Calculated properties

We ran optB88-vdW on AsPTe3 (C2/m) (remark: without LO-TO splitting) and found that its ω_max(Γ) is 263 cm^-1.
We ran r²SCAN on CuAu-I ordered InGaAs2 (P-4m2) (remark: without LO-TO splitting) and found that its ω_max(Γ) is 248 cm^-1.
We ran PET-OMat-S (machine-learned potential) on IrCo3GeSi3 (R3) (at 2.5 GPa) (remark: without LO-TO splitting) and found that its ω_max(Γ) is 400 cm^-1.
We ran PBE on ordered MgS0.5Se0.5 (P4/mmm) (-0.75% uniaxial deformation along [110]) (remark: without LO-TO splitting) and found that its ω_max(Γ) is 266 cm^-1.